DFT results

With SevenNet-l3i5 (machine-learned potential), we obtain for neutral antisite Ag on the Li sublattice (next to 8 Li) in AgLi₃ in Fm-3m, No. 225 (32-atom supercell, Li-rich conditions) an E_f of 0.41 eV.
Calculations on a neutral Ge interstitial in Ge₅Si₆Sn in P3m1, No. 156 (36 atoms per supercell, pure elements as reference) with r2SCAN (remark: doubtful: it includes the strain energy of another functional's geometry) yield an E_f of 3.21 eV.
With PBE, we obtain for a neutral Nb vacancy in C15 NbCr2 in Fd-3m (24-atom cell, Cr-rich) an E_f of 4.15 eV.
Calculations on a neutral Pb interstitial in Ag₅O₆PbSn in P312, No. 149 (26 atoms per supercell, pure elements as reference) with MACE-MPA-0 (machine-learned potential) yield an E_f of 1.26 eV.